The 90° Shockley partial dislocation in indium monophosphide (F-43m) (Burgers vector 1/6⟨112⟩, line along ⟨110⟩, glide plane (111), core structure: glide set, with the single-period reconstruction, dipole array with cores 20 Å apart) was studied in r2SCAN (remark: not checked against measurements), where its Ec at r0 = b, In/P core average equals 0.216 eV/Å, its total energy per unit length of dislocation line, E_core + Eel + ESF, In/P core average equals 0.513 eV/Å, its prelogarithmic factor Kb²/4π equals 0.140 eV/Å and its average excess volume per unit length of the In-core and P-core dislocations equals -0.7 Å³/Å. Within r2SCAN, the 1/2⟨110⟩{001} edge dislocation in aluminium antimonide (F-43m) (Burgers vector 1/2⟨110⟩, line along ⟨110⟩, glide plane (001), core structure: 5/7 ring, dipole array with cores 22 Å apart) (remark: not checked against measurements; depends a little on where the elastic correction puts the line; the crystal between the cell's cores is strongly sheared) is found to have an Ec at r0 = b, Al/Sb core average of 0.215 eV/Å.